Computed values

Within LDA+SOC, RhIr<sub>2</sub>Fe in Pmm2, no. 25 (remark: not the ground state) is found to have a density of states within about 0.2 eV of the Fermi level of 1.187 states/eV per atom, a largest spin moment on one atom of 1.903 μB and a largest orbital moment on one atom, in size of 0.094 μB.